Sc5Te6 [C2/m] / DFT (r2SCAN) / elongation of the equilibrium shape: 1 / flatness of the equilibrium shape: 1.018 / share of the equilibrium shape on its main form of face: 66 % / mean surface energy of the equilibrium shape: 0.37 J/m² / formation energy of a 5 nm particle: -1.308 eV per atom / sphericity of the equilibrium shape: 0.81